Formula  Symmetry  System  Method  Remark  E$_{f}$ [eV]
trigonal Al$_{3}$PSb$_{2}$  #156  neutral Al vacancy (V$_{\mathrm{Al}}$) (site 2 of 6), 36-atom cell, μ$_{i}$ = μ$_{i}$(pure element)  PBEsol+D3(BJ)  doubtful: it includes the strain energy of another functional's geometry  3.53
tetragonal AlTi$_{8}$C$_{4}$  #87  neutral Ti vacancy (V$_{\mathrm{Ti}}$) (site 1 of 2), 26-atom cell, μ$_{i}$ = μ$_{i}$(pure element)  HSE06  doubtful: it includes the strain energy of another functional's geometry  4.86
Sc4PS4  I4/m  neutral Sc vacancy, 36-atom cell, from the pure elements  HSE06  doubtful: it includes the strain energy of another functional's geometry  3.21
Sn2S3Te  P3m1  neutral Te vacancy, 24-atom cell, from the pure elements  r2SCAN-L  doubtful: it includes the strain energy of another functional's geometry  0.39